Sn on In's site with added H near the interface of amorphous HfO2 on amorphous In2O3, 0.3 Å into the amorphous In2O3 from interface 1 by HISS (remark: one site in one model; not checked against measurements) => binding energy (positive if bound) relative to a free H atom (charge +1 before and after) 1.47 eV